{"formula": "HfZrO4", "sg": "P-1, no. 2", "case": "Ce(Zr) defect, alloy with ordered site occupancies", "xc": "HSE06", "remark": "less sure for a partly filled d or f shell; the host's gap may be too narrow; not checked against measurements", "transition level above valence band (0/-1) [eV]": 3.58, "transition level below conduction band (0/-1) [eV]": 1.87}
{"formula": "monoclinic HfO2", "case": "Nb(Hf)–S(O) pair, lowest-energy structure taken separately for each charge", "xc": "HSE06", "remark": "its two charges lie on unlike sites or axes; not checked against measurements", "transition level above valence band (+1/0) [eV]": 3.64, "pressure coefficient of the transition level's height above the valence band (+1/0) [meV/GPa]": 13, "pressure coefficient of the transition level's depth below the conduction band (+1/0) [meV/GPa]": -13}